First-principles data

[DFT (PBEsol)] Ca3 O14 Sc3 Sn2 Ta1 [P321, trigonal], under an applied pressure of 12 GPa: effective mass of electrons = 0.57 m₀
[rVV10] C10H4F2O2S [Pnma], at 6 GPa (remark: doubtful: the result may have an error that comes from the set-up or the analysis): effective mass of electrons = 2.12 m₀
[TASK] Al4 As1 Ga1 Sb4 [Imm2, orthorhombic], under an applied pressure of 2 GPa (remark: doubtful): effective mass of electrons = 0.21 m₀
[HSE06+D3(BJ)] C20H10N4O2 [P-1]: effective mass of electrons = 1.99 m₀